Simulation summary

Crystal & System & Method & Shortest P-Co bond length between adsorbate and surface [Å] \\
\hline
PH$_3$ on (1×1)-H/Co(0001), H at fcc sites & intact molecule, surface coverage 1.19 nm^-2 & vdW-DF2 & 2.35 \\